First-principles data

When vanadium on the Cd site in cadmoselite (CdSe) is calculated with DD-RSH-CAM, the V–Se nearest-neighbour bond length for charge +1 is 2.48 Å, the off-center distance of the V dopant, charge state +1 is 0.01 Å, the V–Se nearest-neighbour bond length for charge 0 is 2.59 Å and the off-center distance of the V dopant, charge state 0 is 0.13 Å.

When vanadium (V, which isn't a vacancy) on Sb's site in orthorhombic Sb2Se3 (Pnma) (on the 4c site with 5 Se neighbours at a mean 2.84 Å) is calculated with r2SCAN+rVV10, the V–Se nearest-neighbour bond length for charge -1 is 2.56 Å and the off-center distance of the V dopant, charge state -1 is 0.23 Å.